{"formula": "Au2Ga", "sg": "Fm-3m", "xc": "r²SCAN", "density of electronic states g(E) within roughly 0.2 eV on either side of the Fermi level [states/eV per atom]": 0.337, "mean carrier speed at the Fermi energy [10⁵ m/s]": 13.09, "G_VRH [GPa]": 10.06, "Hill-averaged Young's modulus [GPa]": 29.31, "elastic modulus C11 [GPa]": 119.1, "elastic modulus C12 [GPa]": 109.4}